DFT results

formula & system & method & remark & reactive adsorption energy from the gas (negative if exothermic) [eV] \\
\hline
MoF$_6$ on fluorinated wurtzite ZnO(10$\bar{1}$0) with 11.9 F/nm² & coverage 0.75 per nm², reacted: split into MoOF5 (with O from the surface, on Zn) and F (on Zn), 1 Mo-F bond opened & ωB97M-V//r²SCAN+rVV10 & not checked against measurements; the surface is metastable, as it has a lower form; other products may be lower & -2.08 \\
SiH$_3$ adsorbed on the α-cristobalite SiO$_2$ (101) surface with 2.4 OSiMe3 nm⁻² and 2.4 OH nm⁻² & coverage 0.61 per nm², reacted: split into SiCH5 (with CH3 from the surface, unbound) and H (on Si), 1 Si-H bond opened & RPBE-D3//r²SCAN+rVV10 & not checked against measurements; one of several forms of this termination; other products may be lower & -0.25 \\
HfCp(NMe2)3 adsorbed on bare rutile SnO2(110) & coverage 0.78 per nm², reacted: split into HfC9H17N2 (on O) and C2H6N (on Sn), 1 Hf-N bond opened & ωB97M-V//r²SCAN+rVV10 & not checked against measurements; depends on the slab's thickness; other products may be lower & -3.27 \\
H2S adsorbed on bare Si(100), with buckled dimers (p(2×2)) & coverage 0.85 per nm², reacted: split into SH (on Si) and H (on Si), 1 S-H bond opened & rev-vdW-DF2//r²SCAN+rVV10 & the same calculation in r2SCAN+rVV10 missed its lab check; other products may be lower & -2.15 \\
HBr on am-InGaZnO$_4$ with a surface OH concentration of 6.9×10¹⁴ cm⁻² & coverage 0.86 per nm², reacted: split into Br (on Ga) and H (on O), 1 Br-H bond opened & r²SCAN+rVV10 & not checked against measurements; one small patch, and a learned potential made the glass; the surface is metastable, as it has a lower form; other products may be lower & -2.05 \\
HfI$_4$ adsorbed on the hydroxylated monoclinic HfO$_2$ ($\bar{1}$11) surface (2.3 terminal OH/nm² and 2.3 bridging OH/nm²) & coverage 0.76 per nm², reacted: split into HfI3 (on Hf and O) and I (on Hf), 1 Hf-I bond opened & ωB97M-V//r²SCAN+rVV10 & not checked against measurements; other products may be lower & -3.59 \\
trisilylamine adsorbed on bare monoclinic ZrO2(-111) & coverage 0.75 per nm², reacted: split into SiH3 (on O) and Si2NH6 (on Zr), 1 Si-N bond opened & r²SCAN+rVV10 & not checked against measurements; other products may be lower & -2.47 \\
Si$_2$Cl$_6$ adsorption complex on clean Ru(0001) & coverage 0.99 per nm², reacted: split into SiCl (on Ru), 3 × Cl (on Ru) and SiCl2 (on Ru), 1 Si-Si and 3 Si-Cl bonds opened & r²SCAN+rVV10 & this method missed its lab check; other products may be lower & -6.68 \\
Sn(NMe2)4 adsorbed on bare AlN(10-10) & coverage 0.59 per nm², reacted: split into SnC4H12N2 (on Al and N), C2H6N (on Al and N) and C2H6N (on Al), 2 Sn-N and 1 C-H bonds opened and 1 N-H bond formed & RPBE-D3//r²SCAN+rVV10 & not checked against measurements; other products may be lower & -6.06 \\
WOCl4 adsorbed on bare NiSi(010), in the setting Pnma, whose b is the shortest axis & coverage 0.89 per nm², reacted: split into WOCl3 (on Ni and Si) and Cl (on Si), 1 W-Cl bond opened & r²SCAN+rVV10 & not checked against measurements; the thin slab distorts; the surface is metastable, as it has a lower form; other products may be lower & -3.82 \\
HCl on unpassivated TiN(100) & coverage 0.86 per nm², reacted: split into Cl (on Ti) and H (on Ti), 1 Cl-H bond opened & r²SCAN+rVV10 in VASP & this method missed its lab check & -1.74 \\
HBr adsorbed on bare Mo(110) & coverage 0.89 per nm², reacted: split into Br (on Mo) and H (on Mo), 1 Br-H bond opened & RPBE & the same calculation in r2SCAN+rVV10 missed its lab check; other products may be lower & -2.49 \\